Simulation summary

We ran transition-state theory on HSE06-D3(BJ)//r²SCAN+rVV10 with a CCSD(T) cluster correction on the reaction O-H* + Si2Cl6 → O-SiCl3* + SiHCl3 (first ligand exchange; SiCl3 = trichlorosilyl) on (101) surface of α-cristobalite SiO2 with 4.9 Q³ silanols per nm² (1.63 nm² supercell) (remark: r2SCAN+rVV10 missed its lab check on barriers; a higher saddle may lie on the way) and found that its log10 of the rate constant of crossing the barrier in s⁻¹ (from the adsorbed state, 300 °C) is -1.7 and its log10 of the rate constant of crossing the barrier in s⁻¹ (from the adsorbed state, 400 °C) is 0.3. We ran r²SCAN+rVV10 on one Ir atom on free-standing pristine monolayer 1H-MoSe2 (at the transition state for passing through) and found that its distance from the sheet's mid-plane is 0.41 Å, its Bader charge of Ir is -0.21 e, its Hirshfeld moment of Ir is 0.21 μB, its net spin moment is 1 μB, its shortest Ir-Se distance is 2.38 Å and its shortest Ir-Mo distance is 2.42 Å. We ran r²SCAN+rVV10 on the reaction [CH3S]* + Ru(tmm)(CO)3 → [CH3S]Ru(tmm)(CO)2* + CO (Ru(tmm)(CO)3 = tricarbonyl(trimethylenemethane)ruthenium) at a full inhibitor layer of methanethiol (bound by MeSH → CH3S* + ½ H2; 6.2 per nm²) on bare TiN(100) (1.78 nm² cell) (remark: not checked against measurements; an unconfirmed saddle) and found that its transition-state energy (relative to the separated reactants) is 1.47 eV and its activation barrier (from the adsorbed state) is 1.94 eV. We ran DFT-r2SCAN on Gd,Nb-codoped polar orthorhombic ZrO2 (Pca2₁) with 6.25% Gd and 6.25% Nb on the cation sites (cell and ions relaxed to zero stress, single Zr28Gd2Nb2O64 SQS cell, single-domain state, 1 along the long axis, 3 along P measured from the fluorite phase) (remark: not checked against measurements) and found that its piezoelectric constant e33 is -1.66 C/m², its piezoelectric constant e31 is -2.28 C/m², its piezoelectric constant e32 is -2.04 C/m², its piezoelectric constant e15 is -0.34 C/m² and its piezoelectric constant e24 is 0.81 C/m². We ran optB88-vdW//rev-vdW-DF2 on the reaction Ta((CH3)3CN)(N(CH3)2)3(g) + 9/2 [AlH(CH3)2]2(g) → Al3Ta(s) + 6 Al(CH3)3(g) + (CH3)3CNH2(g) + 3 CH3NCH2(g) + 5 H2(g) (remark: this method missed its lab check, putting depositions too far uphill) and found that its electronic reaction energy is 6.60 eV, its reaction free energy with each gas at 1 bar (200 °C) is -0.55 eV, its reaction free energy with each gas at 1 bar (300 °C) is -1.90 eV and its reaction free energy with each gas at 1 bar (400 °C) is -3.24 eV. When a Ga atom (bonded to 4 O; 3.44 Å from the defect) at an O vacancy holding one H (charge +1; as H on metal; the missing O was bonded to 2 In and 2 Zn; nearest metals Zn at 1.8 Å, In at 2.2 Å, Zn at 2.6 Å, In at 3.1 Å and Ga at 3.1 Å) in amorphous In-Ga-Zn oxide (In:Ga:Zn = 3:1:1) is calculated with DFT-r2SCAN (remark: such values missed their lab check; a learned potential made the glass), the quadrupole coupling C_Q of ⁷¹Ga is 9.7 MHz and the field-gradient asymmetry η is 0.45. We ran r²SCAN + Kubo-Greenwood on PBEsol geometries on antisite mixing between the sublattices of Si2 Ti1 (space group Cmcm) (S_LRO = 0.50, versus 1 for the ordered crystal and 0 for random site occupancy, static ions, orientational average) (remark: not checked against measurements; the lattice partly rebuilt itself on relaxing; a cell changed shape, which a film might not allow) and found that its residual resistivity is 156 μΩ cm. We ran BEEF-vdW on rescaled rev-vdW-DF2 geometries on O in place of one Ru atom 4.4 Å below the Ru(10-11) surface (O relaxes off the site) (remark: the same calculation in rev-vdW-DF2 missed its lab check on pure metals) and found that its substitution energy (O taken from gaseous H2O minus H2, Ru returned to solid Ru) is 3.86 eV. When a Zn atom (bonded to 5 O; to 4 O without the defect; 2.58 Å from the defect) at interstitial H (charge -1; as a hydroxyl; nearest metals Ga at 2.6 Å, Zn at 2.6 Å, Ga at 2.7 Å, Zn at 2.7 Å and In at 3.0 Å) in amorphous InGaZnO4 generated with a cooling rate of 270 K/ps is calculated with LAK on r²SCAN geometries (remark: such values missed their lab check; a learned potential made the glass; it may ionize in a larger cell; metals trap two of the electrons, and in HSE06 such forms are almost never as stable as charge +1; includes a lasting rearrangement of the glass), the quadrupole coupling C_Q of ⁶⁷Zn is -21.4 MHz. When the gas-phase ion-pair formation e⁻ + BH2(NEtMe) → BH(NEtMe)⁺ + H⁻ + e⁻ is calculated with B2GP-PLYP-D3(BJ)//ωB97X-D3(BJ) (remark: not checked against measurements), the thermochemical threshold energy at 0 K is 10.10 eV. When the gas-phase ion-pair formation e⁻ + Mg(tBu)Cl → Mg(tBu)⁺ + Cl⁻ + e⁻ is calculated with B2GP-PLYP-D3(BJ)//ωB97X-D3(BJ) (remark: not checked against measurements), the thermochemical threshold energy at 0 K is 7.39 eV. When gaseous CuCl(NMe3) (name: chloro(trimethylamine)copper) is calculated with B2GP-PLYP-D3(BJ)//ωB97X-D3(BJ) (remark: not checked against measurements; the ion is at best metastable), the anion vertical detachment energy is 0.63 eV. We ran ωB97X-D3(BJ) on gaseous SnH2(SiH3)⁻ (singlet, anion of: dihydrido(silyl)tin) and found that its Sn-H distance (center to ligand) is 1.783 Å, its Sn-Si distance is 2.602 Å, its H-Sn-H angle is 93 degrees and its H-Sn-Si angle is 92 degrees. When the breaking of the Ge–F bond in Ge(OH)3-F by aqueous OH⁻ (3 additional explicit water molecules, 1 M etchant, associative pathway, not the lowest path found) is calculated with r²SCAN-D4/SMD//B3LYP-D4 (remark: this method missed its lab check), the Gibbs energy barrier at 25 °C (largest rise from the reactants or any minimum reached first) is 23.4 kJ/mol. We ran PBE0-D3(BJ)//ωB97X-D3(BJ) on the gas-phase oxidative addition Ir(MeCp) + CH3OH → IrH(CH3O)(MeCp) (remark: the same calculation in ωB97M-V missed its lab check on transition metals' reaction enthalpies; strong spin-orbit coupling is left out) and found that its reaction enthalpy at 298 K is -270.6 kJ/mol. When polar orthorhombic Hf0.5Zr0.5O2 (space group 29) with cation-site Mg at 3.12% and compensating O vacancies on 1.56% of the O sublattice ((001) film, 0% biaxial strain, Zr16Hf15MgO63 SQS cell, homogeneous polarization switching via the tetragonal phase) is calculated with r²SCAN+rVV10 (remark: not checked against measurements), the switching barrier is 51.3 meV per formula unit, the energy of the reversed state relative to the start, with the dopants left in place is 10.5 meV per formula unit and the spontaneous polarization (half the charge switched along c) is 49.7 μC/cm². When gas-phase HNSi fragmenting into NH and atomic silicon (parent molecule: iminosilylene) is calculated with CCSD(T)//ωB97X-D3(BJ) (remark: not checked against measurements), the bond dissociation energy at 0 K is 6.49 eV. When inward diffusion of S at the Ir(111) surface (1.7 S atoms/nm², from its most stable site on the surface to that up to 2.15 Å deep) is calculated with rev-vdW-DF2 (remark: not checked against measurements), the overall barrier (without zero-point energy) is 4.32 eV, the zero-point correction to the barrier is -0.01 eV and the rate prefactor (300 °C) is 4.9e+12 s⁻¹. When solid Hf(hmds)2Cl2 (molecular crystal, space group P212121, 4 formula units per primitive cell, hypothetical packing copied from the Ti analogue) is calculated with rev-vdW-DF2 (remark: the real compound may be bridged, and far less volatile), the mean Hf-Cl bond length is 2.360 Å, the mean Hf-N bond length is 2.019 Å, the shortest intermolecular Cl-H contact is 2.84 Å, the shortest intermolecular C-H contact is 2.79 Å and the shortest intermolecular H-H contact is 2.26 Å. When the gas-phase reaction SbEt3 + H2O → SbEt2(OH) + C2H6 is calculated with PBE0-D3(BJ) (remark: not checked against measurements), the reaction enthalpy at 298 K is -37.6 kJ/mol and the reaction entropy at 298 K and 1 bar is 13 J/(mol K). We ran DFT-PBEsol on interstitial O at the coincidence interface of tetragonal WSi2(110) with Ta-terminated WC-type TaN(0001) (one solute atom per 0.71 nm², matched at 4:9 surface cells, rotated by 0.2°, TaN strained by 3.1% and 2.3%) (remark: the same calculation in r2SCAN missed its lab check; an idealized interface, with no sites tried inside the TaN; the conductor would break within itself first) and found that its Rice-Wang change in the work of separation per solute atom (negative if embrittling) (solute on the TaN fracture surface) is -2.69 eV. When Al-terminated RuAl(100) with one Ru atom 1.3 Å below the surface replaced by Zn is calculated with BEEF-vdW on rescaled rev-vdW-DF2 geometries (remark: the same calculation in rev-vdW-DF2 missed its lab check on pure metals), the substitution energy (Zn taken from solid Zn, Ru returned to solid Ru) is 1.31 eV and the segregation energy (from the like site 4.3 Å deep, negative if this site is favored) is 0.85 eV. We ran DFT-r2SCAN on Au on Zr's site in monoclinic ZrO2 (space group P21/c) (in its lowest form at each charge) (remark: not checked against measurements) and found that its relaxation volume (charge +2, Fermi level at the valence band top) is -1.0 Å³ and its relaxation volume (charge +2, Fermi level at the conduction band bottom) is -0.8 Å³. We ran DFT (LDA) on boron-doped wurtzite Al0.75Sc0.25N (8.33% of cation sites) ((0001) layer biaxially strained by -2%, one quasi-random Al32Sc12B4N48 structure, one polar domain) (remark: the same calculation in r2SCAN+rVV10 missed its lab check) and found that its piezoelectric constant d33,f of a clamped film (along its normal) is 7.13 pm/V.